DFT results

At the r2SCAN level, Pb2CoTi6 [P-62m] shows a magnetization M of 0.00 Bohr magnetons per atom. According to r2SCAN, Pd3Sb [Cmcm] has a magnetization M of 0.00 Bohr magnetons per atom. At the r2SCAN level, RbGaH4 [I41/amd] shows a Raman efficiency of the most intense line between 1800 and 2800 cm⁻¹ of 427.6 10⁻⁹ per cm and steradian. At the phonons alone in PBEsol, at 300 K level, ZnPd5Se [P4/mmm] shows an electron λ_mfp(300 K) of 14.7 nm.